DFT-PBEsol predicts that intermetallic MnCoSn₂ (space group P6/mmm) (120° spin structure) has a net magnetic moment μ of 0.00 μB/atom.